Simulation summary

r2SCAN+U predicts that tetragonal NaGdCu₂F₈ in I422, tetragonal has a cell volume per atom of 12.5 Å3/atom.